| compound | space group | system | functional | remark | result |
|---|---|---|---|---|---|
| bare tetragonal SrTiO3(001), SrO-ended | - | ordered monolayer of the thiol C10H5F17S (R-SH → RS* + H*, R = 1H,1H,2H,2H-perfluorodecyl, H* on a surface anion), grafting density 3.3 molecules/nm², 1 per simulation cell | rev-vdW-DF2 | - | tail gauche bond count 0 per cell; mean number of surface anchoring bonds 2 per molecule; avg. bond length, adsorbate S to substrate Sr 3.03 Å |
| B solute at the Σ11 (332)/[1-10] symmetrical tilt grain boundary of bcc W | - | one segregated atom for every 0.94 nm² of boundary | r²SCAN | not checked against measurements | surface segregation energy from an interstitial site in bulk W, solute at its most stable site on either fracture surface (negative if bound) -2.57 eV |
| alpha-Al2O3 | R-3c | Ge on Al's site next to Si on Al's site, charge -1, spin 1/2, about C3 symmetry, nucleus: Al with 6 O at 1.81 to 1.99 Å, 4.09 Å from the atom with the most spin, mean of 3 alike | DD-PBE0 on HSE06 geometries | this charge is never the stable one; the isotropic part lacks core polarization | isotropic component of the aluminum-27 hyperfine interaction 1.79 MHz; axial part b of the aluminum-27 hyperfine interaction (A∥ = A_iso + 2b) 0.31 MHz |
| the reaction Ni(tmeda)Cl2* → Ni(tmeda)Cl* + Cl* on Al/Ni-terminated NiAl(110) precovered with 21.9 Ni per nm² | - | 1.64 nm² cell, tmeda: tetramethylethylenediamine | r2SCAN+rVV10//rev-vdW-DF2 | the same calculation in rev-vdW-DF2 missed its lab check on clean surfaces' barriers; may include the slab's own magnetism; the program warned about an electronic state; an adsorbed state may be short-lived; may be bound too weakly, as this method favours another spin; further bonds break past the saddle | E_TS − E_IS, with the adsorbed reactant as initial state 0.05 eV |
| Cu substituting for Al at the coincidence interface of Al3Sc(111) with Si-terminated 3C-SiC(111) | - | one solute atom per 1.16 nm², matched at 4:13 surface cells, rotated by 13.9°, SiC strained by 4.1% and 4.1% | RPBE | the same calculation in r2SCAN missed its lab check; an idealized interface, with no sites tried inside the SiC; the conductor would break within itself first | Rice-Wang change in work of separation per solute atom, solute on the Al3Sc fracture surface (negative if embrittling) 0.42 eV |
| non-crystalline In–Ga–Zn oxide with [In]:[Ga]:[Zn] = 1:3:6 | - | O atom (bonded to 1 Ga and 3 Zn; to 3 Zn without the defect; 2.62 Å from the defect) at interstitial H (charge -1; as a hydroxyl; nearest metals Zn at 2.5 Å, Ga at 2.5 Å, Zn at 2.5 Å, Ga at 2.7 Å and Zn at 3.0 Å) | r²SCAN | such values missed their lab check; a learned potential made the glass; metals trap two of the electrons, and in HSE06 such forms are almost never as stable as charge +1; includes a lasting rearrangement of the glass; the sign means little, as η is near 1 | ¹⁷O quadrupolar coupling constant C_Q -2.67 MHz; quadrupole asymmetry parameter η 0.99 |
| Ga2O3 in the amorphous phase | - | O atom (bonded to 3 Ga at 1.81 to 1.91 Å), pristine, quenched model 8 | r2SCAN with semicore states | such values missed their lab check; a learned potential made the glass | ¹⁷O quadrupolar coupling constant C_Q 6.09 MHz |
| a Si vacancy near the interface of SiO2 on 4H-SiC(11-20) | - | 6.8 Å into the 4H-SiC from interface 1, at a site bonded to 4 C | HSE06 | one site in one model; the defect moves or rebonds away from this site; this method missed its lab check | thermodynamic charge-state transition energy (+2/+1) measured from the valence band top of 4H-SiC 1.20 eV; (+2/+1) level below E_C of 4H-SiC 1.93 eV; (+2/+1) charge transition level above the VBM of amorphous SiO2 3.58 eV; conduction band minimum of amorphous SiO2 minus the (+2/+1) charge transition level 3.89 eV; thermodynamic charge-state transition energy (+1/0) measured from the valence band top of 4H-SiC 2.12 eV; (+1/0) level below E_C of 4H-SiC 1.01 eV |
| amorphous In-Ga-O with In:Ga = 1:1 | - | O atom (neighbours Ga at 1.86 Å (which has 4 O), In at 2.12 Å (5 O), In at 2.14 Å (5 O); 2.19 Å from the defect) at an O vacancy (charge +2; the missing O was bonded to 1 In and 2 Ga; nearest metals Ga at 1.8 Å, Ga at 2.3 Å, In at 2.5 Å, In at 3.1 Å and In at 3.4 Å), 1 eV smearing, energy calibration from the experimental ZnO peak position | r2SCAN with a full core hole | such values missed their lab check; a learned potential made the glass | O K-edge absorption onset at a cross section of 0.25 Mb 531.92 eV; O K-edge absorption centroid position in the 528–548 eV window 538.39 eV; O K-edge XAS peak position (1st of 2 peaks) 533.4 eV; O K-edge XAS peak position (peak 2 of 2) 545.2 eV |
| gas-phase reaction GaMe2(GeH3) → GaMe2 + GeH3 | - | - | a collision-limit estimate on PBE0-D3(BJ) | not checked against measurements | log10 of an upper bound on the high-pressure rate constant in s⁻¹ at 200 °C -13.0; log10 of an upper bound on the high-pressure rate constant in s⁻¹ at 300 °C -7.7; log10 of an upper bound on the high-pressure rate constant in s⁻¹ at 400 °C -4.0 |
| reaction of RuHF4 with H2 to form RuH2F3 and HF in the gas phase | - | - | PBE0-D3(BJ)//ωB97X-D3(BJ) | the same calculation in ωB97M-V missed its lab check on activation energies; spin-contaminated | ΔH‡(298 K) relative to separated reactants on the doublet surface 178.7 kJ/mol |
| non-crystalline In–Ga–Zn oxide with [In]:[Ga]:[Zn] = 3:2:1 | - | O atom (bonded to 1 In and 2 Ga; 1.93 Å from the defect) at interstitial H (charge +1; as a hydroxyl; nearest metals Ga at 2.4 Å, In at 2.6 Å, Ga at 2.7 Å, Ga at 2.7 Å and In at 3.2 Å) | LAK on r2SCAN geometries | such values missed their lab check; a learned potential made the glass | ¹⁷O quadrupolar coupling constant C_Q 5.25 MHz |
| ordered Hf0.5Zr0.5O2 | Pc | yttrium-vacancy pair (Y_Zr–V_O), at an O site coordinated by 1 Hf and 2 Zr (mean distance 2.11 Å), magnetic moment 1 μB in charge state +2 and 0 μB in charge state +1 | r²SCAN | one charge would lose its carrier to a band; the host also self-traps holes; from an extrapolated curve; such barriers missed their lab check, and real ones can be far lower | classical activation energy for hole capture at charge +1, from the CC diagram 0.30 eV; Marcus barrier for hole capture in charge state +1 0.32 eV |
| ZnInGaO4 | R3m | lead incorporated on the zinc sublattice (Pb_Zn), modeled as ordered, q = +2 defects at 1E20/cm³, no phonon scattering by electrons or holes | r2SCAN + T-matrix and Boltzmann transport | this method missed its lab check on dopants that give free carriers; the defect's scattering is probably a little low; the real, disordered material conducts heat much less well | average defect scattering rate of 0.5 THz phonons from the force-constant difference alone 0.022 ns⁻¹; average defect scattering rate of 1 THz phonons from the force-constant difference alone 0.34 ns⁻¹; average defect scattering rate of 1.5 THz phonons from the force-constant difference alone 2.6 ns⁻¹; average defect scattering rate of 2 THz phonons from the force-constant difference alone 7.7 ns⁻¹; average defect scattering rate of 3 THz phonons from the force-constant difference alone 53 ns⁻¹; average defect scattering rate of 4 THz phonons from the force-constant difference alone 34 ns⁻¹ |
| parallel-plate capacitor of wurtzite-type AlN(0001) with both Pt(111) plates grounded | - | 8 cation planes thick, fcc Pt strained to fit the film, abrupt single-domain model, with 1/3 N removed for each outermost cation at its top interface, polarized away from the top interface | r2SCAN+rVV10 | not checked against measurements; an electrode reconstructed | film-center-to-bulk ratio of out-of-plane polarization 101 % |
| InGaZnO4:Br (R3m, 2.78% substitution on the O site, [Br] = 1.4×10²¹ cm⁻³) | - | Ga and Zn on distinct layers, neutral supercell dopants, site coordinated by 1 Ga + 3 Zn, host r2SCAN lattice constants, m site symmetry, SOC neglected | LAK on r2SCAN geometries | the same calculation in HSE06 missed its lab check | c-axis electron conductivity mass of the pristine host under equivalent rigid-band n-type doping 0.518 m0; optical effective mass for E ⊥ c (pure host, rigid bands, equal electron count) 0.444 m0 |